r²SCAN+rVV10 run on cubic SrCl2 finished: cohesive energy (E_c) = 4.45 eV per atom [experiment: cohesive energy = 4.23 eV per atom (heats of formation)]
BEEF-vdW run on Cs3As in P63cm finished: formation enthalpy = -0.29 eV per atom